DFT results

| crystal | space group | system | theory | remark | result |
|---|---|---|---|---|---|
| ZrSSe | - | freestanding sheet, bilayer, one layer rotated by 180°, S directly above Se | PBE+D3(BJ) | doubtful | valence band maximum below the vacuum level 5.8 eV |
| PtCoSi2 | Pmc21 | - | DFT-PBE | - | volume per atom 13 Å³/atom |
| ZrSnSe4 | P2/m | - | PBE+D3(BJ) | - | volume per atom 25 Å³/atom |
| SnS2 | - | freestanding sheet, bilayer, one layer rotated by 180°, S directly above Sn | DFT-PBE | - | valence band maximum below the vacuum level 6.7 eV |
| MoWGe2Si2 | Cmm2 | 2/2 SL | PET-OMat-S (machine-learned potential) | - | volume per atom 14 Å³/atom |
| InGaSSe | - | sheet, two layers, parallel, Se over In | RPBE+D3 | doubtful | valence band maximum below the vacuum level 6.2 eV |
| K2ClBr | R-3m | - | DFT-PBE | - | E_f -1.9 eV/atom |
| cubic BaZrO3 | - | - | PBEsol+SOC | doubtful | hole eff. mass (directional harmonic avg.) 1.230 m0 |
| ZrTi2VSi2Ge2 | Pmm2 | 1 + 1 superlattice | DFT-PBEsol | - | calculated band gap 0.0 eV |
| GeSc2Se2Te2 | - | freestanding sheet | DFT (LDA) | doubtful | valence band maximum below the vacuum level 5.3 eV |
| NbWS4 | P-6m2 | - | vdW-DF-cx | doubtful | mean density of states in a window of roughly ±0.4 eV centred on EF 0.360 states/eV per atom |
| NiPd | P4/nmm | 2 + 2 superlattice | MEAM (force field) | - | B0 188 GPa |
| NaAgIn2Se4 | I-4 | 1/1 SL | DFT (LDA) | doubtful: it includes the strain energy of another functional's geometry | E_f -0.6 eV/atom |
| CsAgO | Cmcm | - | SevenNet-0 (machine-learned potential) | doubtful: it relaxed to a cell whose proportions differ from the given one's by over 8% | E_f -0.8 eV/atom |
| CuPt-ordered In2AsSb | - | - | DFT-r2SCAN | - | lattice parameter a 4.481 angstrom; unit-cell parameter c 21.98 angstrom; ρ_calc 5.558 g/cc; average nearest-neighbour interatomic distance 2.697 angstrom; mean interatomic distance between arsenic and its 4 nearest neighbouring atoms 2.694 angstrom |
| WMoSe2S2 | P-6m2 | 2/2 SL | MACE-MPA-0+D3(BJ) (machine-learned potential) | - | volume per atom 19 Å³/atom |
| MnP-type PdSi | Pnma | - | DFT-PBEsol | doubtful: the average over energy may be far from the value at the Fermi level itself, and can even change the other way | mean density of states in a window of roughly ±0.4 eV centred on EF 0.263 states/eV per atom |
| ZrNBr | - | freestanding sheet, bilayer, one layer rotated by 180°, Br directly above N | DFT (LDA) | - | calculated band gap 1.5 eV |
| AlGaNP | Pm | 1/1 SL | PET-MAD-S 1.6 (machine-learned potential) | - | Voigt–Reuss–Hill shear modulus 64.83 GPa; polycrystalline Young's modulus (Hill) 163.8 GPa; Hill-averaged Poisson ratio 0.263; empirically estimated Vickers hardness 9.790 GPa; polycrystalline longitudinal sound velocity 7.218 km/s; isotropic aggregate VS 4.094 km/s |
| Au2Ni2Pd2InGe | P3m1 | 1/1 SL | DFT-PBEsol | doubtful | mean density of states in a window of roughly ±0.4 eV centred on EF 0.782 states/eV per atom |
| ScInGaAlO6 | R3 | 1/1 SL | vdW-DF-cx | doubtful | hole eff. mass (directional harmonic avg.) 2.215 m0 |
| CdSiSeTe2 | - | sheet, two layers, turned 180°, Te over Se | DFT (LDA) | doubtful | E_vac − EF 4.8 eV |
| TiMoSiGe | P3m1 | 1/1 SL | WC | - | volume per atom 15 Å³/atom |
| WTe2 | - | sheet, two layers, turned 180°, Te over a hollow | DFT-PBEsol | - | calculated minimum direct band gap 1.107 eV |
| MoSSe | - | freestanding sheet, bilayer, 0° twist, Se atop S | DFT-PBE | - | calculated minimum direct band gap 0.984 eV |
| Ge2SbScSe5 | - | freestanding sheet, bilayer, parallel stacking, Se above subsurface Se | DFT (LDA) | - | interlayer binding energy Eb of the two sheets 0.219 J/m^2 |
| TiNbRu4Al2 | P4/mmm | 2/2 SL | DFT-PBE | - | volume per atom 14 Å³/atom |
| Ta6SnSb | Pm-3 | 1/1 SL | DFT (LDA) | doubtful | mean density of states in a window of roughly ±0.4 eV centred on EF 0.674 states/eV per atom |
| PdPtSi2 | Pmn21 | 2/2 SL | MACE-MPA-0 (machine-learned potential) | - | E_f -0.6 eV/atom |
| CrFeCN | P3m1 | 1/1 SL | PET-OMat-S (machine-learned potential) | - | Voigt–Reuss–Hill shear modulus 28.42 GPa; polycrystalline Young's modulus (Hill) 81.40 GPa; elastic stiffness coefficient c11 275.1 GPa; elastic stiffness coefficient c12 211.4 GPa; elastic stiffness coefficient c13 154.4 GPa; elastic stiffness coefficient c33 240.1 GPa |
| CdNiS2 | P3m1 | - | DFT-PBE | - | volume per atom 21 Å³/atom |
| BiSbS3 | - | sheet | r2SCAN+D3(BJ) | doubtful: it includes the strain energy of another functional's geometry | E_f -0.3 eV/atom |